{"formula": "Rb3YTa2O8", "sg": "No. 164", "xc": "r²SCAN + spin-orbit coupling", "r2SCAN gap with the coupling [eV]": 4.99}
{"formula": "Gd3CuSnS7", "sg": "No. 173", "xc": "r²SCAN shifted to the HSE06 gap", "calculated onset above band gap [eV]": 0.20, "onset of direct absorption at 10 per μm [eV]": 3.16, "direct absorption at 589 nm [per μm]": 0.00, "efficiency of an ideal solar cell 0.5 μm thick by direct absorption [%]": 7.5}
{"formula": "SrPdPtAl5", "sg": "Imm2", "xc": "r2SCAN meta-GGA", "remark": "metallic, and in good metals electrons carry most of the heat", "bulk over shear modulus": 1.69, "longitudinal sound speed [km/s]": 5.17, "transverse sound speed [km/s]": 2.98, "mean sound speed [km/s]": 3.30, "Debye temperature [K]": 369, "minimum lattice thermal conductivity [W/(m K)]": 0.87}
{"formula": "Ba2Sr2CaTi5O15", "sg": "No. 6", "xc": "r2SCAN meta-GGA", "bulk modulus [GPa]": 131}
{"formula": "Ba6In2O", "sg": "No. 225", "xc": "r2SCAN meta-GGA", "unscreened plasma energy of free electrons [eV]": 2.07, "lowest plasmon [eV]": 7.13, "plasmonic quality −ε1/ε2 at 633 nm": 0.13, "sunlight absorbed by an opaque piece [%]": 54, "daylight through a 10 nm film [%]": 45, "mean interband ε2 from 800 to 2500 nm": 20}
{"formula": "CuZnBr3", "sg": "No. 12", "xc": "r²SCAN+rVV10", "electron mass within layers [m_e]": 0.30, "electron density of states mass [m_e]": 0.32, "effective density of conduction states at 300 K [per cm³]": 4.5e+18, "distance to the next conduction band [eV]": 0.97, "hole mass [m_e]": 2.8, "hole mass within layers [m_e]": 1.9}
{"formula": "Sr8ZnBi5", "sg": "No. 82", "xc": "r²SCAN+rVV10", "plasma frequency [eV]": 0.75, "rms Fermi velocity [×10⁵ m/s]": 2.55, "resistivity times mean free path [×10⁻¹⁶ Ω m²]": 262, "lowest plasma frequency [eV]": 0.74, "highest plasma frequency [eV]": 0.78, "resistivity times mean free path along best axis [×10⁻¹⁶ Ω m²]": 250}
{"formula": "C14H15N3O4", "sg": "No. 2", "xc": "r²SCAN+rVV10", "volume [Å³/atom]": 8.8}
{"formula": "Ba2NiPuO6", "sg": "Fm-3m", "xc": "r²SCAN+U", "formation energy [eV/atom]": -2.77}
{"formula": "Ca2ZnSi3", "sg": "Imm2", "xc": "r2SCAN meta-GGA", "unscreened plasma energy of free electrons [eV]": 4.33, "least unscreened plasma energy over polarisations [eV]": 3.65, "lowest plasmon [eV]": 14.23, "sunlight absorbed by an opaque piece [%]": 52, "daylight through a 10 nm film [%]": 38, "width of hyperbolic range [eV]": 0.00}
{"formula": "Ca6S5", "sg": "No. 12", "xc": "r²SCAN+rVV10", "bulk modulus [GPa]": 54}
{"formula": "BaLaZnRuO6", "sg": "No. 82", "xc": "r2SCAN meta-GGA", "field gradient Vzz (Ru) [×10²¹ V/m²]": -0.55, "field gradient's asymmetry (Ru)": 0.13, "quadrupole coupling size (Ru) [MHz]": 6.09, "highest NQR line (Ru) [MHz]": 1.82}